Simulation summary

HSE06 run on Ti₂TaSi₃(100) slab (P2/m, #10), 11.2 Å film finished: calculated energy band gap = 0.0 eV
r2SCAN run on GaNiTlF₆ (P312, #149) finished: atomic volume = 16 Å^3/atom
PET-MAD-S 1.6 (machine-learned potential) run on Nb₂Ta₄Si₂C₇P (Cm, #8), middle pair (remark: doubtful: the cells may differ in a second way, such as a distortion that only some of them made, so their differences needn't come from the stated change) finished: pair interaction energy (negative = attractive) = -1.195 eV
r2SCAN run on Mg2SeTe (I-42d), (110) surface, 8.8 Å film finished: calculated energy band gap = 3.1 eV
HSE06 run on Al₃AuLa₃Si₂ (P31m, #157), neutral v_Al defect, 27-atom cell finished: near-Fermi-level density of states (DOS, window half-width ≈ 0.4 eV) = 0.343 states/eV per atom
HSE06 run on Al₄Ag₃MgSr₂ (P4̄m2, #115), neutral v_Al defect (site 3 of 3), 30-atom cell, from the pure elements (remark: doubtful: it includes the strain energy of another functional's geometry) finished: E_form = 0.1 eV
r2SCAN+rVV10 run on GaSe (P-6m2) finished: a-axis lattice constant = 3.758 angstrom, lattice parameter c = 16.05 angstrom [expt.: a = 3.755 Å (ε)]
HSE06 run on InSbSe₂ (R3̄m, #166), P_Se defect, 1 in 14 finished: calculated gap between the highest occupied and lowest unoccupied levels = 0.000 eV
PBEsol run on B6C (R-3m), Zn substituting for B (next to 1 C), 1 in 48 (remark: doubtful: the cell isn't fully relaxed) finished: substitution energy = 3.5 eV
BEEF-vdW run on Mn₂CdBr₆ (P3̄1m, #162), two-dimensional structure, 1 layer finished: ionization energy = 6.5 eV
PBEsol run on Au₄PtY₅(101) slab (P4/mmm, #123), 13.9 Å film finished: near-Fermi-level density of states (DOS, window half-width ≈ 0.2 eV) = 0.676 states/eV per atom
r2SCAN run on Ga₂AuNiRh₄ (P4/mmm, #123) finished: near-Fermi-level density of states (DOS, window half-width ≈ 0.4 eV) = 0.811 states/eV per atom, spin polarization around the Fermi energy = -15.51 %, maximum spin magnetic moment on a single atom = 1.003 μB